According to HSE06, ordered Hf0.75Ti0.25O2 (space group I-42m, No. 121) has a calculated lowest direct bandgap of 5.207 eV.